Computed values

- InLi2Ce [P4/mmm]: PET-OMat-S (machine-learned potential) (remark: doubtful: it relaxed to a cell whose proportions differ from the given one's by over 8%) bulk modulus 24 GPa
- CuRh2Ge [Fm-3m]: HSE06 bulk modulus 227 GPa
- NbHfCdC [P2/m]: r²SCAN bulk modulus 134 GPa
- LaAuO2 [P2/c]: MACE-MPA-0+D3(BJ) (machine-learned potential) bulk modulus 99 GPa
- GaScY2N4 [Cmmm], on the lattice of Y2ScInN4: PBEsol bulk modulus 144 GPa
- PbCuLa3Se7 [P6_3]: PET-OMat-S (machine-learned potential) bulk modulus 43 GPa
- vacancy-ordered double perovskite Rb2SeBr6 [Fm-3m]: HSE06 bulk modulus 10 GPa
- NbV4Au5 [P4/mmm]: PET-OMat-S (machine-learned potential) bulk modulus 145 GPa
- MgCdB4 [Fmmm]: PET-MAD-S 1.6 (machine-learned potential) bulk modulus 149 GPa
- Co5MoTaW [Cm]: PET-OMat-S (machine-learned potential) bulk modulus 240 GPa
- Rh2SrSiGe [I4mm]: HSE06 bulk modulus 93 GPa
- Cr2TaMoC4 [P2/m]: r²SCAN bulk modulus 275 GPa